Mn₂PbI₈ (C2/m, #12); r2SCAN+U+rVV10; mean Bader atomic volume of lead 26.6 Å3; mean Bader atomic volume of manganese 16.9 Å3; mean Bader atomic volume of iodine 51.3 Å3
Sr2RhAu (Amm2); DFT-r2SCAN; calculated energy gap 0.00 eV